Computed values

WF7(OH)²⁻ ion in water solution, dodecahedral, S = 0
functional: B3LYP-D4/C-PCM with 12 explicit outer waters
av. W–F bond distance: 1.990 Å
mean bond length ⟨W–OH⟩: 1.894 Å
number of H-bonds donated to outer-shell waters: 1
number of hydrogen bonds accepted from outer-sphere water molecules: 7